Computed values

The (112) facet of NdNiRuAs$_2$ (P4/nmm) was studied in PET-MAD (on structures that it relaxed, not DFT), where its CO dissociation barrier starting from the gas-phase molecule, with energies and relaxed structures from a machine-learned interatomic potential equals 0.00 eV and its energy barrier for CO(ads) dissociation from a machine learning force field (MLFF), with structures optimised by the same model equals 2.61 eV.